Simulation summary

OH-terminated bixbyite In2O3(111) with a bridging OH density of 3.4 nm⁻², surface In atom (bonded to 5 O, and to N of the adsorbate; 1.3 Å below the adsorbate-free surface's top heavy atom; one of 2 alike) beside the adsorbed product of the step OH* + NH3 → NH2* + H2O, adsorption density 0.56 nm⁻²
functional: PBEsol ΔSCF on r2SCAN+rVV10 geometries
remark: the product may have lower forms
In 3d5/2 BE shift from the substrate signal: 0.13 eV